First-principles data

With PBEsol, we obtain for L12 Pt3V (+3% isotropic strain within the (001) plane) a theoretical density of 17.78 g/cm3, an average distance from each atom to its closest neighbor of 2.733 angstrom, a shortest bond length from V to its first coordination sphere of 2.733 angstrom, a longest V bond length in the first coordination shell of 2.817 angstrom and an ε⊥ (normal to the (001) plane) of -3.253 %.